DFT-HSE06 gives Sr2RuHgO6 (space group C2/m) (on the lattice of Sr2RuZnO6) (remark: doubtful) a calculated band gap of 0.35 eV.